First-principles data

gallium monoarsenide (GaAs) in #136, under biaxial strain of +3.6% in the (001) plane, other dimensions fixed | evGW0@r²SCAN | computed minimum direct band gap 0.908 eV [lab value: unstrained GaAs (cubic, F-43m): band gap = 1.42 eV (direct)]
Cu₂CdSnS₂Te₂ in #42, under 0.5 GPa | HSE12s | computed minimum direct band gap 0.642 eV
normal spinel magnesium orthostannate in #227 | LMBJ | computed minimum direct band gap 4.082 eV
LiNbO3-type lithium metatantalate, +3% uniaxial deformation along [0001] | mBJ | computed minimum direct band gap 5.083 eV [lab value: unstrained LiTaO3 (R3c): smallest direct gap = 4.9 eV (298 K)]
AgSeO₃ in #11 | HSE06 | computed minimum direct band gap 2.524 eV
tetragonal scheelite bismuth vanadium tetraoxide | GW (G0W0 from PBE) | computed minimum direct band gap 3.403 eV
gallium orthoniobate (GaNbO₄) in #216, +0.75% uniaxial deformation along [110] | WC | computed minimum direct band gap 5.251 eV
smithsonite (zinc(II) carbonate), under 4.5 GPa | HSE06 | computed minimum direct band gap 6.890 eV
strontium thioaluminate (SrAl₂S₄) in #97, +0.8% (110) biaxial strain | QSGW | computed minimum direct band gap 6.036 eV
Ti₂Pd₂GeSi in #160, +2.4% (0001) biaxial strain | PBEsol | computed minimum direct band gap 1.143 eV
1T-platinum disulphide in #164 | HSE06+D3 | computed minimum direct band gap 1.735 eV
Sr₂AsI in #166, +3% uniaxial deformation along [11̄00] | DD-PBE0+SOC | computed minimum direct band gap 2.622 eV